Calculated properties

Calculations on a Si dangling bond (backed by two Si and one Ge, a centre of the Pb family) near the interface of SiO2/Si0.75Ge0.25(001) interface with the Si0.75Ge0.25 strained to Si (0.9 Å into the Si0.75Ge0.25 from interface 1, total charge 0, reaction: Si-H + HF → Si-F + H2) with r2SCAN+rVV10 + transition-state theory with a kT/h prefactor (remark: one path at one site in one model; not checked against measurements) yield a log10 of the ZPE-corrected forward rate constant in s⁻¹ at 125 °C of -4.7 and a log10 of the ZPE-corrected forward rate constant in s⁻¹ at 400 °C of 2.7.
Calculations on an O atom (neighbours Ga at 1.83 Å (which has 4 O), Ga at 1.88 Å (4 O), Zn at 1.97 Å (4 O); 2.42 Å from the defect) at interstitial H (charge 0; as H on metal; nearest metals Zn at 1.7 Å, Zn at 2.7 Å, Zn at 2.8 Å, Ga at 2.9 Å and Zn at 3.0 Å) in amorphous InGaZnO4 with LAK on r2SCAN geometries (remark: a learned potential made the glass; this form is never the stable one in HSE06) yield a spin-up minus spin-down s-electron count in the atomic PAW sphere of 0.008 electrons and a p-projected spin density integrated over the atomic PAW sphere of 0.083 electrons.
Calculations on Fe_Al in nickel monoaluminide (NiAl) (space group Pm-3m, No. 221) with optB86b-vdW on r2SCAN geometries (remark: not checked against measurements) yield a heat of solution of iron (references: bulk Fe and bulk Al) of 1.49 eV.
With rev-vdW-DF2//r2SCAN+rVV10, we obtain for CF2 on fluorinated α-Al2O3(0001), bridging F density 15.3 × 10¹⁴ cm⁻² (coverage 0.73 per nm², intact) (remark: not checked against measurements) an adsorption energy (negative if bound) of -0.12 eV.
With HSE06-D3//r2SCAN+rVV10, we obtain for EtCOOH adsorbed on Si0.5Ge0.5(100)-(2×1), with one H on each dimer atom (coverage 0.82 per nm², intact) (remark: not checked against measurements; one random arrangement of the alloy; at best metastable, as a reacted form is lower in r2SCAN+rVV10) an adsorption energy (negative if bound) of -0.40 eV.
Calculations on the decomposition of adsorbed Al(CH3CH(CH3)O)Cl2 to surface-bound Al(CH3CH(CH3)O)Cl and one Cl adatom on the Al-terminated (110) surface of Al3Ti with harmonic transition-state theory on r2SCAN+rVV10//rev-vdW-DF2 (remark: the same calculation in rev-vdW-DF2 missed its lab check on barriers) yield a log10(k_f/s⁻¹) at 200 °C of 9.4, a log10(k_f/s⁻¹) at 300 °C of 10.0, a log10(k_f/s⁻¹) at 400 °C of 10.4, a log10 of the site-normalized backward rate constant in s⁻¹ at unit coverages, 300 °C of 12.5 and a log10 of the reactive sticking probability at 300 °C of 0.0.
With PBE0-D3(BJ)/SMD//B3LYP-D4 with 12 explicit outer waters, we obtain for the reaction [Sb(OH)3] + C6H6O2 ⇌ [Sb(C6H4O2)(OH)(H2O)] + H2O in aqueous solution (ligand, in any protonation state: catecholate) (remark: not checked against measurements, and ωB97M-V/SMD's mean absolute error on binding constants is 1.8 log units) a log10 equilibrium constant (25 °C) of 2.4.
Calculations on the gas-phase dissociative electron attachment e⁻ + WF(OH) → WF + OH⁻ with B2GP-PLYP-D3(BJ)//ωB97X-D3(BJ) (remark: not checked against measurements; a ground state's spin is unsure) yield a thermodynamic threshold energy at 0 K of 3.85 eV.